Calculated properties

crystal  symmetry  functional  result
Y5Rh2Au  I4/mcm  r2SCAN  N_4d(E_F) of Y in states/(eV·Y atom) 0.69; N_4d(E_F) of Rh in states/(eV·Rh atom) 0.19; N_5d(E_F) of Au in states/(eV·Au atom) 0.060
ordered Hf2.5Zr2.5Sb3  Amm2  r2SCAN  N_5d(E_F) of Hf in states/(eV·Hf atom) 0.79; N_4d(E_F) of Zr in states/(eV·Zr atom) 1.16; N_5s(E_F) of Sb in states/(eV·Sb atom) 0.011; N_5p(E_F) of Sb in states/(eV·Sb atom) 0.092
FeTe2  C2/m  r2SCAN  N_3d(E_F) of Fe in states/(eV·Fe atom) 0.78; N_5s(E_F) of Te in states/(eV·Te atom) 0.013; N_5p(E_F) of Te in states/(eV·Te atom) 0.29
Sr2AgGa7  P-4m2  r2SCAN  N_4d(E_F) of Sr in states/(eV·Sr atom) 0.25; N_4d(E_F) of Ag in states/(eV·Ag atom) 0.067; N_4s(E_F) of Ga in states/(eV·Ga atom) 0.028; N_4p(E_F) of Ga in states/(eV·Ga atom) 0.24
Mg3Au  P-3c1  r2SCAN  N_5d(E_F) of Au in states/(eV·Au atom) 0.026
Ac2Al2Ge  Cmcm  r2SCAN  N_6d(E_F) of Ac in states/(eV·Ac atom) 0.65; N_5f(E_F) of Ac in states/(eV·Ac atom) 0.069; N_3p(E_F) of Al in states/(eV·Al atom) 0.28; N_4s(E_F) of Ge in states/(eV·Ge atom) 0.007; N_4p(E_F) of Ge in states/(eV·Ge atom) 0.11
BaY2Ag3  P4/mmm  r2SCAN  N_5d(E_F) of Ba in states/(eV·Ba atom) 0.86; N_4d(E_F) of Y in states/(eV·Y atom) 0.99; N_4d(E_F) of Ag in states/(eV·Ag atom) 0.054
Eu2Rh3Ga9  Cmcm  r2SCAN  N_5d(E_F) of Eu in states/(eV·Eu atom) 0.55; N_4f(E_F) of Eu in states/(eV·Eu atom) 1.12; N_4d(E_F) of Rh in states/(eV·Rh atom) 0.42; N_4s(E_F) of Ga in states/(eV·Ga atom) 0.033; N_4p(E_F) of Ga in states/(eV·Ga atom) 0.26
LaCu4Ag  F-43m  r2SCAN  N_5d(E_F) of La in states/(eV·La atom) 0.77; N_4f(E_F) of La in states/(eV·La atom) 0.083; N_3d(E_F) of Cu in states/(eV·Cu atom) 0.12; N_4d(E_F) of Ag in states/(eV·Ag atom) 0.025
TaNb4Sn  C2/m  r2SCAN  N_5d(E_F) of Ta in states/(eV·Ta atom) 0.74; N_4d(E_F) of Nb in states/(eV·Nb atom) 1.13; N_5s(E_F) of Sn in states/(eV·Sn atom) 0.043; N_5p(E_F) of Sn in states/(eV·Sn atom) 0.19
Zr2Fe3Ga4  Fmmm  r2SCAN  N_4d(E_F) of Zr in states/(eV·Zr atom) 0.57; N_3d(E_F) of Fe in states/(eV·Fe atom) 0.29; N_4s(E_F) of Ga in states/(eV·Ga atom) 0.027; N_4p(E_F) of Ga in states/(eV·Ga atom) 0.19
Zr3Ni  Pnma  r2SCAN  N_4d(E_F) of Zr in states/(eV·Zr atom) 0.77; N_3d(E_F) of Ni in states/(eV·Ni atom) 0.30
RhPtZn6  Pmm2  r2SCAN  N_4d(E_F) of Rh in states/(eV·Rh atom) 0.48; N_5d(E_F) of Pt in states/(eV·Pt atom) 0.21; N_3d(E_F) of Zn in states/(eV·Zn atom) 0.007
Zr3Ir5  Cmmm  r2SCAN  N_4d(E_F) of Zr in states/(eV·Zr atom) 0.25; N_5d(E_F) of Ir in states/(eV·Ir atom) 0.42
LaPdZnSi2  I-4m2  r2SCAN  N_5d(E_F) of La in states/(eV·La atom) 0.39; N_4f(E_F) of La in states/(eV·La atom) 0.064; N_4d(E_F) of Pd in states/(eV·Pd atom) 0.16; N_3d(E_F) of Zn in states/(eV·Zn atom) 0.011; N_3p(E_F) of Si in states/(eV·Si atom) 0.22
ordered Hf0.5Ti0.5CuSn2  P4mm  r2SCAN  N_5d(E_F) of Hf in states/(eV·Hf atom) 0.98; N_3d(E_F) of Ti in states/(eV·Ti atom) 1.70; N_3d(E_F) of Cu in states/(eV·Cu atom) 0.12; N_5s(E_F) of Sn in states/(eV·Sn atom) 0.036; N_5p(E_F) of Sn in states/(eV·Sn atom) 0.27
Sn6TeSe3S2  C2/m  r2SCAN+rVV10  N_5s(E_F) of Sn in states/(eV·Sn atom) 0.016; N_5p(E_F) of Sn in states/(eV·Sn atom) 0.032; N_5s(E_F) of Te in states/(eV·Te atom) 0.005; N_5p(E_F) of Te in states/(eV·Te atom) 0.041; N_4p(E_F) of Se in states/(eV·Se atom) 0.026; N_3p(E_F) of S in states/(eV·S atom) 0.016
Zr2GaSi  Amm2  r2SCAN  N_4d(E_F) of Zr in states/(eV·Zr atom) 0.71; N_4s(E_F) of Ga in states/(eV·Ga atom) 0.005; N_4p(E_F) of Ga in states/(eV·Ga atom) 0.10; N_3p(E_F) of Si in states/(eV·Si atom) 0.057
MgRhCu2  F-43m  r2SCAN  N_4d(E_F) of Rh in states/(eV·Rh atom) 0.31; N_3d(E_F) of Cu in states/(eV·Cu atom) 0.077
MgZrPd4Zn2  P4/mmm  r2SCAN  N_4d(E_F) of Zr in states/(eV·Zr atom) 1.10; N_4d(E_F) of Pd in states/(eV·Pd atom) 0.19; N_3d(E_F) of Zn in states/(eV·Zn atom) 0.007
Sc2Ti4Ge3N3  C2/c  r2SCAN  N_3d(E_F) of Sc in states/(eV·Sc atom) 0.47; N_3d(E_F) of Ti in states/(eV·Ti atom) 0.91; N_4s(E_F) of Ge in states/(eV·Ge atom) 0.025; N_4p(E_F) of Ge in states/(eV·Ge atom) 0.23; N_2p(E_F) of N in states/(eV·N atom) 0.055
YZr2NiCu2Al3  Amm2  r2SCAN  N_4d(E_F) of Y in states/(eV·Y atom) 0.87; N_4d(E_F) of Zr in states/(eV·Zr atom) 1.21; N_3d(E_F) of Ni in states/(eV·Ni atom) 0.30; N_3d(E_F) of Cu in states/(eV·Cu atom) 0.17; N_3p(E_F) of Al in states/(eV·Al atom) 0.35
CaY2Au3In3  Amm2  r2SCAN  N_3d(E_F) of Ca in states/(eV·Ca atom) 0.43; N_4d(E_F) of Y in states/(eV·Y atom) 0.71; N_5d(E_F) of Au in states/(eV·Au atom) 0.063; N_5s(E_F) of In in states/(eV·In atom) 0.031; N_5p(E_F) of In in states/(eV·In atom) 0.41
TiPdZn  Ama2  r2SCAN  N_3d(E_F) of Ti in states/(eV·Ti atom) 0.91; N_4d(E_F) of Pd in states/(eV·Pd atom) 0.11; N_3d(E_F) of Zn in states/(eV·Zn atom) 0.011